ordered Ga1.5Al0.5NAs (space group P3m1); r2SCAN+rVV10; mean density of states in a window of roughly ±0.2 eV centred on EF 0.101 states/eV per atom
Sc3GaO (space group P6_3/mmc); SOGGA (remark: doubtful: the average over energy may be far from the value at the Fermi level itself, and can even change the other way); mean density of states in a window of roughly ±0.2 eV centred on EF 1.026 states/eV per atom
TaMo5 (space group Cmmm); optB86b-vdW; mean density of states in a window of roughly ±0.2 eV centred on EF 0.529 states/eV per atom
tetragonal SrCuO2, +0.8% biaxial strain in the (001) plane; DFT-LDA; mean density of states in a window of roughly ±0.2 eV centred on EF 0.175 states/eV per atom; average Fermi velocity 6.834 10⁵ m/s; strain energy 1.987 meV atom⁻¹; average in-plane stress (σxx + σyy)/2 (tensile > 0) 3.159 GPa
Ba2Hg3Ga (space group Pmm2); hybrid DFT (HSE06) (remark: doubtful); mean density of states in a window of roughly ±0.2 eV centred on EF 0.454 states/eV per atom
PdNi4Zn5 (space group P4/mmm); HISS; mean density of states in a window of roughly ±0.2 eV centred on EF 0.212 states/eV per atom
YWF6 (space group Fm-3m); OFR2; mean density of states in a window of roughly ±0.2 eV centred on EF 1.647 states/eV per atom
Au4In3 (space group I4/mmm); hybrid DFT (HSE06); mean density of states in a window of roughly ±0.2 eV centred on EF 0.255 states/eV per atom
Fe3Rh (space group Pm-3m); HSE12 (remark: not the ground state); mean density of states in a window of roughly ±0.2 eV centred on EF 0.398 states/eV per atom; spin polarization near the Fermi level -67.12 %; elastic constant C11 -89.25 GPa; elastic constant C12 303.5 GPa; elastic constant C44 -139.7 GPa; largest local spin magnetic moment μ_spin 3.469 μB
Ta2Co (space group I4/mcm), -2% biaxial strain in the (110) plane; r2SCAN+SOC (remark: doubtful: the average over energy may be far from the value at the Fermi level itself, and can even change the other way); mean density of states in a window of roughly ±0.2 eV centred on EF 0.798 states/eV per atom
Zr2TiVN4 (space group P3m1); WC; mean density of states in a window of roughly ±0.2 eV centred on EF 0.539 states/eV per atom
RuIrGa2 (space group P4/mmm); vdW-DF2; mean density of states in a window of roughly ±0.2 eV centred on EF 0.362 states/eV per atom
Hf3C2N (space group I4/mmm); DFT (PBEsol); mean density of states in a window of roughly ±0.2 eV centred on EF 0.199 states/eV per atom; VRH shear modulus G 202.6 GPa; aggregate Young's modulus Y (VRH) 483.2 GPa; elastic constant C12 156.0 GPa; elastic constant C13 108.2 GPa; elastic constant C44 185.9 GPa
BaAuIn3 (space group I4mm), -2% biaxial strain in the (110) plane; DFT (PBEsol); mean density of states in a window of roughly ±0.2 eV centred on EF 0.401 states/eV per atom; strain energy 6.077 meV atom⁻¹; average in-plane stress (σxx + σyy)/2 (tensile > 0) -1.843 GPa
1T-PdSe2, +1% uniaxial strain along [0001]; SCAN; mean density of states in a window of roughly ±0.2 eV centred on EF 0.358 states/eV per atom; average Fermi velocity 4.846 10⁵ m/s
Y3AsTe2 (space group P-3m1); r2SCAN+SOC; mean density of states in a window of roughly ±0.2 eV centred on EF 0.445 states/eV per atom
CrMo3Ru2 (space group R-3m), +2.4% biaxial strain in the (11-20) plane, other dimensions held; DFT (r2SCAN) (remark: doubtful); mean density of states in a window of roughly ±0.2 eV centred on EF 0.662 states/eV per atom
Ir3Al5 (space group P2/m), on the lattice of Ag3Al5; DFT (PBEsol); mean density of states in a window of roughly ±0.2 eV centred on EF 0.520 states/eV per atom
TaCu3Zn2 (space group P4/mmm); hybrid DFT (HSE06); mean density of states in a window of roughly ±0.2 eV centred on EF 0.317 states/eV per atom
NiZn3 (space group I4/mmm), on the lattice of NiAu3; DFT-LDA; mean density of states in a window of roughly ±0.2 eV centred on EF 0.411 states/eV per atom; average Fermi velocity 7.532 10⁵ m/s; largest local spin magnetic moment μ_spin 0.000 μB
RuCd2 (space group P4/mmm); DFT-LDA (remark: doubtful); mean density of states in a window of roughly ±0.2 eV centred on EF 0.895 states/eV per atom; average Fermi velocity 3.546 10⁵ m/s
Ti4SiC2Sb (space group P-6m2); DFT (r2SCAN); mean density of states in a window of roughly ±0.2 eV centred on EF 0.492 states/eV per atom
Ti3Ru (space group P4/mmm); DFT (r2SCAN); mean density of states in a window of roughly ±0.2 eV centred on EF 1.187 states/eV per atom; average Fermi velocity 2.856 10⁵ m/s; free-carrier plasma energy averaged over all directions 4.453 eV; bare in-plane plasma frequency ωp,ab 4.788 eV; free-carrier plasma energy in the c direction 3.693 eV; directionally averaged resistivity–mean free path product 8.562 10⁻¹⁶ Ω m²
ordered Ga0.5Al1.5NAs (space group P3m1); DFT (PBEsol); mean density of states in a window of roughly ±0.2 eV centred on EF 0.088 states/eV per atom